Simulation summary

With r2SCAN meta-GGA, we obtain for Chevrel phase LuMo6S8 a flat-surface absorptance averaged over the solar spectrum of 60 %, a plasmonic figure of merit −ε′/ε″ at 633 nm of 0.00, a reflectivity R(λ = 633 nm) of 47 %, a visible light transmission (VLT) at 10 nm film thickness of 24 %, a reflectance difference between polarizations at 633 nm of 5 points and a median-to-maximum ratio of the plasma frequencies along the three principal axes of 0.45.